compound; space group; case; functional; remark; computed energy gap [eV]; experiment
MgO5Zn4; P3m1, trigonal; ordering with P3m1 symmetry, 20% of pairs unlike; HSE06@PBE; -; 2.76; Zn0.8Mg0.2O (alloy, wurtzite, P63mc): optical gap = 3.75 eV (film, 300 K, nominal composition, Mg fraction 0.1725 by EDX, Tauc plot of absorption)
Na3SbSeS3; R3m; -0.75% biaxial strain in the (0001) plane; PBE+D3; -; 1.77; -
NiPd5Te6; P-3m1, trigonal; -1.5% strain applied along the [0001] axis; PBE; -; 0.00; -
Fe2PCl; P4mm; -; rev-vdW-DF2; doubtful; 0.00; -
SnSiO4; F-43m; -; PBEsol+U; -; 2.97; -
Bi2Na2SSe3; Imm2, orthorhombic; -; HSE06@PBE; -; 0.85; -
HfTi4N5; I4/m; -; rev-vdW-DF2; -; 0.00; -
Cd3STe2; Cm, monoclinic; biaxially strained by +1.2% in the (001) plane; HSE06@PBE; -; 0.90; -
SrPbSn2O6; P4/mmm; -; HSE06@PBE; -; 3.24; -
In3As2Sb; Cm; -; PBEsol+D3(BJ); -; 0.00; -
Fe3CoNi2; P3m1; -; PBEsol; -; 0.00; -
PbGe4; I-4m2; -; PW91; -; 0.00; -
GeHfO6Zr; P3m1, trigonal; -; HSE06; -; 3.29; -
PbSnO2; Pma2; -1% biaxial strain in the (001) plane; rev-vdW-DF2; -; 1.50; -
AlGaSb2; P-4m2, tetragonal; -; AM05; -; 0.51; -
AsGa4P3; P-43m, cubic; +2.4% strain applied along the [110] axis; GLLB-SC; -; 1.81; GaP0.75As0.25 (alloy, F-43m): band gap = 2.12 eV (300 K, indirect, single-crystal epitaxial film, optical measurement)
HfZr2O6; Immm; at 16 GPa; RPBE; -; 3.67; -
O4TaW; P-6m2, hexagonal; biaxially strained by +1.5% in the (0001) plane; rVV10; -; 0.00; -
Co2CuFe2Ni7; P-4m2, tetragonal; strained +3.38% in shear between [110] and [001]; PBE; -; 0.00; -
IrMo; P-3m1, trigonal; in the unit cell of RuIr; PBEsol; -; 0.00; unstrained IrMo (Pmma): band gap = 0 eV (a metal, no gap)
Ag2As2S3Te3; Cm, monoclinic; biaxially strained by +1% in the (001) plane; PBEsol; -; 0.00; -
Cd4Se3Te; P4/mmm, tetragonal; -; rev-vdW-DF2; -; 0.00; -
AuInSe2; I4/mcm, tetragonal; -; PBEsol; -; 0.00; -
Na2O3Si; Cmc2_1, orthorhombic; biaxially strained by +1.2% in the (010) plane; PBEsol+D3; -; 3.97; -